DFT results

We ran DFT-LDA on hexagonal Zn10CdCa (No. 191) (+3.6% axial strain along [11-20] at fixed cross-section) and found that its calculated band gap is 0.00 eV.
We ran r2SCAN+rVV10 on Mo4FeCoB4 (P4/m) (+2% biaxial strain in the (110) plane) and found that its net moment is 0.37 μB/atom.
We ran GGA-PBEsol on tetragonal NbTiCa2O6 (No. 123) and found that its density of states within about 0.2 eV of the Fermi level is 0.188 states/eV per atom.
We ran MS2 on Janus SnSSe (P3m1) (+1.5% biaxial strain in the (0001) plane) (remark: doubtful) and found that its hole mass (harmonic mean over directions) is 0.622 m_e.
When AlB2-type YB2 (No. 191) (+2% (0001) biaxial strain) is calculated with DFT-LDA, the lowest optical phonon at the zone centre (negative if imaginary) is 359.2 cm⁻¹.
We ran GGA-PBE on rhombohedral Sn2Zn4SiGeO12 (No. 146) (at p = 10 GPa) and found that its hole mass (harmonic mean over directions) is 2.542 m_e.
We ran GGA-PBE on orthorhombic Ni2CoMn (No. 47) and found that its longest distance from Co to its first shell of neighbours is 2.519 Å.
When cubic GeSi7 (No. 215) (uniaxial [111] strain of +2%) is calculated with MACE-MPA-0 (machine-learned potential), the energy relative to the unstrained cell is 3.757 meV/atom and the uniaxial stress, positive in tension is 2.902 GPa.
When tetragonal Sn2CaBaO6 (No. 123) is calculated with MACE-MPA-0 (machine-learned potential) (remark: without LO-TO splitting), the top optical phonon is 746 cm-1.
We ran GGA-PBE on trigonal Mn2MgTe3 (No. 164) and found that its energy of formation is -0.36 eV/atom.
We ran GGA-PBE on monoclinic LuYLa2O6 (No. 6) and found that its volume is 15.0 Å³/atom.
We ran WC on an ultrathin sheet of SnO (strained +2.4% along both in-plane axes) and found that its ionization energy is 5.16 eV.
In experiments on AlNi (B2, Pm-3m) at ambient pressure, the melting point is 1682 °C (DTA). We ran r2SCAN meta-GGA on B2 AlNi (at p = 2.5 GPa) and found that its density of states within about 0.2 eV of the Fermi level is 0.395 states/eV per atom, its mean Fermi velocity is 7.610 10⁵ m/s and its melting point is 2159 K.
When orthorhombic GaSb (No. 59) is calculated with GGA-PBE, the density of states within about 0.4 eV of the Fermi level is 0.487 states/eV per atom.
We ran MACE-MPA-0 (machine-learned potential) on rhombohedral Ni3Y2PCl (No. 160) (remark: doubtful: it relaxed to a cell whose proportions differ from the given one's by over 8%) and found that its shear modulus (Hill average) is 15.63 GPa, its Young's modulus (Hill average) is 43.79 GPa, its elastic constant C11 is 113.5 GPa, its elastic constant C12 is 74.15 GPa, its elastic constant C13 is 62.73 GPa and its elastic constant C33 is 72.06 GPa.
When ZrGeO4 (P-421m) is calculated with GGA-PBE, the calculated smallest direct gap is 2.630 eV.